[rev-vdW-DF2] Co(CH2CHCH2)/Co(0001): shortest adsorbate-surface Co-Co bond length = 2.20 Å, minimum bond length from adsorbed-species carbon to surface cobalt = 2.14 Å, Co–C bond length in the adsorbate = 1.98 Å, max. C-H bond length (adsorbate) = 1.13 Å, maximum C-C bond length within the adsorbate = 1.45 Å